First-principles data

rhombohedral lanthanum indate (space group R3̄c, no. 167) by r²SCAN → energy of formation -2.8 eV/atom
trigonal HgZn₇S₆Te₂ (space group P3m1, no. 156) by r²SCAN → hole mass (harmonic mean over directions) 0.304 m_e